## He2Ba2CuScO4 in P4/mmm
r²SCAN results
volume: 14.4 Å³/atom